First-principles data

| crystal | case | theory | remark | ¹⁷O quadrupolar coupling constant C_Q [MHz] | electric field gradient asymmetry parameter |
|---|---|---|---|---|---|
| amorphous InGaZnO4 | O atom (bonded to 2 In, 1 Ga and 1 Zn; 3.65 Å from the defect) at an O vacancy (charge +2; the missing O was bonded to 3 In and 1 Ga; nearest metals Ga at 2.1 Å, In at 2.3 Å, In at 2.4 Å, In at 2.5 Å and Zn at 3.1 Å) | r2SCAN meta-GGA | such values missed their lab check; a learned potential made the glass; includes a lasting rearrangement of the glass | -3.32 | 0.21 |